Crystal & Symmetry & Method & Remark & ΔH$_f$ [eV per atom] \\
\hline
Hf6Co15Ni8 & Fm-3m & DFT-PBE & - & -0.29 \\
Ca$_6$PAsCl$_6$ & P4/mmm, no. 123 & DFT (LDA) & doubtful: it includes the strain energy of another functional's geometry & -2.17 \\
ordered PbS$_{0.5}$Se$_{0.5}$ & P4mm, no. 99 & MACE-MPA-0 (machine-learned potential) & doubtful: it includes the strain energy of another functional's geometry & -0.55 \\
CoRhAl & P3m1, no. 156 & PW91 & doubtful: it includes the strain energy of another functional's geometry & -0.25 \\
HfZr2GeO8 & Pmm2 & RPBE & doubtful: it includes the strain energy of another functional's geometry & -2.78 \\
Al$_4$Hf$_2$C$_5$ & R-3m, no. 166 & PET-OMat-S (machine-learned potential) & - & -0.45 \\
Ge9Si & R3m & PET-OMat-S (machine-learned potential) & - & 0.01 \\
Pt$_2$Pd$_2$GeSi$_3$ & Pm, no. 6 & DFT-r2SCAN & - & -0.57 \\
In$_2$B$_2$P$_3$Sb & Cmm2, no. 35 & PET-OMAD-S (machine-learned potential) & - & 0.14 \\
ZrSi$_3$C$_4$ & R3m, no. 160 & RPBE & - & -0.08 \\
GeScInTe$_4$ & Cmme, no. 67 & PET-MAD-S 1.6 (machine-learned potential) & - & -0.57 \\
Pt$_2$Ru$_2$GeSi & R3m, no. 160 & r2SCAN+rVV10 & - & -0.34 \\
Ta$_2$CrSi$_6$ & C222, no. 21 & PET-OMat-S (machine-learned potential) & - & -0.38 \\
CaZnCd$_2$F$_8$ & Immm, no. 71 & DFT-PBE & doubtful: it includes the strain energy of another functional's geometry & -2.60 \\
NaMnAsO$_4$ & Pnma, no. 62 & DFT-PBE & not the ground state & -1.51 \\
K$_3$GaF$_6$ & Fm-3m, no. 225 & DFT (LDA) & doubtful: it includes the strain energy of another functional's geometry & -2.96 \\
RhPtCu$_6$ & P-6m2, no. 187 & DFT-PBE & doubtful: it includes the strain energy of another functional's geometry & 0.00 \\
Sr2TiNbO6 & P4/mmm & DFT-PBEsol & - & -3.15 \\
TaSi$_3$C$_2$Ge$_2$ & P3m1, no. 156 & DFT (LDA) & doubtful: it includes the strain energy of another functional's geometry & 0.15 \\
Sr$_2$NbInO$_6$ & Fm-3m, no. 225 & DFT-PBE & - & -2.59 \\
Li$_4$Ti$_2$SiGeO$_{10}$ & P-4m2, no. 115 & DFT-PBEsol & - & -2.62 \\
Na$_2$CuBiF$_6$ & P4/mmm, no. 123 & DFT-PBE & - & -2.13 \\
ordered Cd$_{0.75}$Zn$_{0.25}$Se & P3m1, no. 156 & DFT (LDA) & doubtful: it includes the strain energy of another functional's geometry & -0.54 \\
YScO$_3$ & P2/m, no. 10 & DFT-PBEsol & - & -3.76 \\